Task: estimate the PBE+D3(BJ) result for a nanosheet of Sb2SeTe2 (two layers, turned 180°, Se over Te).
Answer: interlayer binding energy of the bilayer 0.235 J m⁻²

Q: What does PBE+D3 give for a nanosheet of ordered In0.5Ga0.5Se (two layers, turned 180°, Se over a hollow)?
A: The interlayer binding energy of the bilayer is 0.273 J m⁻².

Task: estimate the MACE-MPA-0+D3(BJ) (machine-learned potential) result for a nanosheet of indium(II) sulfide (two layers, parallel, S over S).
Answer: interlayer binding energy of the bilayer 0.193 J m⁻²

Task: estimate the rev-vdW-DF2 result for a sheet of BN (two layers, turned 180°, N over a hollow).
Answer: interlayer binding energy of the bilayer 0.310 J m⁻²

Q: What does PBE+D3(BJ) give for a nanosheet of Bi2Se2Te (two layers, parallel, Se over Se)?
A: The interlayer binding energy of the bilayer is 0.215 J m⁻².

Task: estimate the PBE+D3(BJ) result for a nanosheet of BeSiCS (two layers, turned 180°, S over C).
Answer: interlayer binding energy of the bilayer 0.277 J m⁻²

Q: What does PBE+D3(BJ) give for a nanosheet of tin(IV) selenide (two layers, parallel, Se over Sn)?
A: The interlayer binding energy of the bilayer is 0.297 J m⁻².

Q: What does DFT (LDA) give for a nanosheet of vanadium(IV) sulfide (two layers, parallel, S over S) (remark: doubtful)?
A: The interlayer binding energy of the bilayer is 0.233 J m⁻².

Q: What does rev-vdW-DF2 give for a nanosheet of GeBrI (two layers, turned 180°, I over Br)?
A: The interlayer binding energy of the bilayer is 0.134 J m⁻².

Q: What does PBEsol+D3 give for a nanosheet of BiSbSe2Te (two layers, turned 180°, Se over Te) (remark: doubtful: it includes the strain energy of another functional's geometry)?
A: The interlayer binding energy of the bilayer is 0.418 J m⁻².

Q: What does rev-vdW-DF2 give for a nanosheet of tungsten telluride (two layers, parallel, Te over a hollow) (remark: doubtful)?
A: The interlayer binding energy of the bilayer is 0.310 J m⁻².

Q: What does optB88-vdW give for a nanosheet of MoSTe (two layers, turned 180°, S over Mo)?
A: The interlayer binding energy of the bilayer is 0.416 J m⁻².

Task: estimate the PET-OMat-S+D3(BJ) (machine-learned potential) result for a nanosheet of bismuth trisulfide (two layers, turned 180°, S over S).
Answer: interlayer binding energy of the bilayer 0.173 J m⁻²

Q: What does MACE-MPA-0+D3(BJ) (machine-learned potential) give for a sheet of InGaSSe (two layers, turned 180°, Se over Ga)?
A: The interlayer binding energy of the bilayer is 0.327 J m⁻².

Q: What does PBE+D3(BJ) give for a nanosheet of BiSbTe3 (two layers, parallel, Te over Te)?
A: The interlayer binding energy of the bilayer is 0.242 J m⁻².

Q: What does DFT (LDA) give for a nanosheet of cadmium(II) fluoride (two layers, turned 180°, F over Cd)?
A: The interlayer binding energy of the bilayer is 0.511 J m⁻².

Q: What does SevenNet-0+D3(BJ) (machine-learned potential) give for a sheet of SnS2 (two layers, parallel, S over a deeper S)?
A: The interlayer binding energy of the bilayer is 0.260 J m⁻².

Q: What does rev-vdW-DF2 give for a nanosheet of tungsten(IV) selenide (two layers, parallel, Se over a hollow)?
A: The interlayer binding energy of the bilayer is 0.330 J m⁻².

Q: What does PET-OMAD-S+D3(BJ) (machine-learned potential) give for a nanosheet of ZrSSe (two layers, turned 180°, S over Se)?
A: The interlayer binding energy of the bilayer is 0.470 J m⁻².

Q: What does PBE+D3(BJ) give for a nanosheet of titanium(IV) sulfide (two layers, turned 180°, S over Ti)?
A: The interlayer binding energy of the bilayer is 0.449 J m⁻².

Q: What does PBE+D3 give for a nanosheet of ordered In0.5Ga0.5S (two layers, parallel, S over a hollow)?
A: The interlayer binding energy of the bilayer is 0.262 J m⁻².

Q: What does PBE+D3(BJ) give for a sheet of ZrS2 (two layers, parallel, S over a deeper S)?
A: The interlayer binding energy of the bilayer is 0.386 J m⁻².

Q: What does PET-OMat-S+D3(BJ) (machine-learned potential) give for a nanosheet of antimony(III) selenide (two layers, turned 180°, Se over a deeper Se)?
A: The interlayer binding energy of the bilayer is 0.356 J m⁻².

Task: estimate the PBE+D3(BJ) result for a sheet of PtSe2 (two layers, turned 180°, Se over a deeper Se).
Answer: interlayer binding energy of the bilayer 0.516 J m⁻²